First-principles data

r2SCAN+rVV10 predicts that silicon (111) surface, initially bare with a (2×2) adatom and rest-atom structure, with 15.6 × 10¹⁴ Br atoms/cm² adsorbed (1.53 nm² surface cell) (remark: a rebuilt layer, which a real surface needn't reach; this method missed its lab check on level shifts) has a highest occupied state of the slab's upper half relative to the vacuum level of -6.01 eV and a conduction band edge of the slab's upper half on the absolute (vacuum) scale of -4.95 eV. r2SCAN+rVV10 predicts that an initially adsorbate-free β-Si3N4(0001) surface in a rearranged configuration, with N atoms replaced at an areal density of 0.7 nm⁻², each by 3 Br (1.50 nm² surface cell) (remark: a rebuilt layer, which a real surface needn't reach) has a highest occupied state of the slab's upper half relative to the vacuum level of -6.51 eV and a conduction band edge of the slab's upper half on the absolute (vacuum) scale of -3.38 eV. HSE06//r2SCAN+rVV10 gives a rearranged form of hydroxylated hexagonal La2O3(0001), with OH, after adsorbing 5.0 HCl per nm² (1.20 nm² cell) (remark: a rebuilt layer, which a real surface needn't reach) a highest occupied state of the slab's upper half relative to the vacuum level of -6.73 eV and a conduction band edge of the slab's upper half on the absolute (vacuum) scale of -1.31 eV. r2SCAN+rVV10 gives HCl-treated TiO2 anatase (001) (bare before treatment, 0.8 HCl/nm² adsorbed) (1.28 nm² surface cell) (remark: a rebuilt layer, which a real surface needn't reach; the starting surface has a lower form) a highest occupied state of the slab's upper half relative to the vacuum level of -7.44 eV and a conduction band edge of the slab's upper half on the absolute (vacuum) scale of -4.98 eV. r2SCAN+rVV10 predicts that Ge(110)–H (one H per surface Ge) after uptake of 1.5 O per nm² (1.36 nm² surface cell) (remark: this method missed its lab check on level shifts) has a highest occupied state of the slab's upper half relative to the vacuum level of -4.69 eV and a conduction band edge of the slab's upper half on the absolute (vacuum) scale of -3.66 eV. HSE06//r2SCAN+rVV10 gives GaN(10-10), with one OH on each top Ga and one H on each top N, after replacing 2.0 OH per nm² by Br (0.99 nm² cell) a highest occupied state of the slab's upper half relative to the vacuum level of -7.58 eV and a conduction band edge of the slab's upper half on the absolute (vacuum) scale of -3.74 eV. r2SCAN+rVV10 predicts that amorphous HfO2 with 6.7 OH/nm² after adsorption of 0.8 HF/nm² (1.20 nm² surface cell) (remark: a rebuilt layer, which a real surface needn't reach; one patch of a glass that a learned potential made) has a highest occupied state of the slab's upper half relative to the vacuum level of -5.83 eV and a conduction band edge of the slab's upper half on the absolute (vacuum) scale of -1.64 eV. HSE06//r2SCAN+rVV10 predicts that SrO-terminated tetragonal SrTiO3(001), hydroxylated and reconstructed, with bridging OH (two Sr each) and lattice OH, and F in place of 3.3 OH per nm² (1.21 nm² surface cell) has a highest occupied state of the slab's upper half relative to the vacuum level of -6.82 eV and a conduction band edge of the slab's upper half on the absolute (vacuum) scale of -3.13 eV. HSE06//r2SCAN+rVV10 predicts that HBr/a-Al2O3 (coverage 9.9 nm⁻², clean starting surface) (1.11 nm² surface cell) (remark: a rebuilt layer, which a real surface needn't reach; one patch of a glass that a learned potential made) has a highest occupied state of the slab's upper half relative to the vacuum level of -8.16 eV and a conduction band edge of the slab's upper half on the absolute (vacuum) scale of -3.39 eV. r2SCAN+rVV10 predicts that the (100) surface of Si0.5Ge0.5, reconstructed p(2×2) with buckled dimers and initially bare, after adsorbing 1.6 O per square nanometre (1.23 nm² surface cell) (remark: a rebuilt layer, which a real surface needn't reach; one random arrangement of the alloy; this method missed its lab check on level shifts) has a highest occupied state of the slab's upper half relative to the vacuum level of -5.39 eV and a conduction band edge of the slab's upper half on the absolute (vacuum) scale of -4.65 eV.